Calculated properties

crystal & symmetry & system & functional & V/N [Å³ per atom] \\
\hline
ordered Hf0.5Zr0.25Ti0.25Se2 & P2, #3 & -0.8% biaxial strain in the (100) plane & r2SCAN+D3(BJ) & 24 \\
MoTa4SSe9 & R3m, #160 & -1.2% biaxial strain in the (0001) plane & rVV10 & 22 \\
CdGeTeO6 & P-31c, #163 & - & MACE-MPA-0 (machine-learned potential) & 12 \\
Y2PN2 & I4/mmm, #139 & - & LDA & 16 \\